Computed values

Sn$_5$Te$_6$ (C2/m) by r2SCAN+rVV10 => density ρ 6.38 g/cm³, decomposition energy ΔE$_d$ (compound minus competing phases) 16 meV per atom, atomisation energy per atom 3.19 eV atom⁻¹, density of states at the Fermi level 0.45 per eV per atom
Cu$_{13}$Li$_3$ (Amm2) by DFT-r2SCAN => shear elastic modulus 44 GPa, Young's modulus of elasticity 117 GPa
InGeTe$_3$ (R-3), (0001) slab by r2SCAN+rVV10 => surface formation energy 0.1 J/m^2
FeCa$_2$H$_6$ (Fm-3m) by DFT-r2SCAN => computed minimum direct energy gap 2.05 eV
CaAs$_2$ (Pna2$_1$), (010) slab by DFT-r2SCAN => surface formation energy 0.3 J/m^2
Bi12SnO20 (I23) by DFT-r2SCAN => average volume per atom 16 Å³/atom
ZnCrO$_5$P (C2/c) by DFT-HSE06 => average volume per atom 11 Å³/atom
InO$_2$H (Pmn2$_1$) by r2SCAN+rVV10 => B$_0$ 139 GPa
hexagonal Sc3In (P63/mmc) by DFT-r2SCAN => shear elastic modulus 43 GPa, Young's modulus of elasticity 106 GPa
Au$_2$Gd$_5$Te (I4/mcm) by DFT-r2SCAN => shear elastic modulus 22 GPa, Young's modulus of elasticity 60 GPa
Ti4NbCo5 (P4/mmm) by DFT-PBEsol (remark: the magnetic order is undecided) => net spin moment 0.0 μB per atom
LT-PtTiGe by r2SCAN+rVV10 => average volume per atom 17 Å³/atom
GaNiTa$_4$ (P4/nbm), (211) slab, without spin polarization by DFT-r2SCAN => surface formation energy 2.6 J/m^2
Fe$_2$Lu$_3$Si$_3$ (Cmcm) by PBEsol+DMFT at 600 K with a fixed double counting => magnetic-ion contribution to the states at the poorer edge of the DMFT gap (0 if there is no gap or a wide band sets it) 0.00 %
KScP2O7 (P21/c) by DFT-HSE06 => computed band-gap energy 7.1 eV
OsCaBa$_2$O$_6$ (Fm-3m) by PBEsol+DMFT at 600 K, paramagnetic => DMFT instantaneous local magnetic moment 2.051 μB, long-time μ$_{loc}$ (DMFT) 1.40 μB, DMFT bandgap E$_g$ in the PM phase 0.0 eV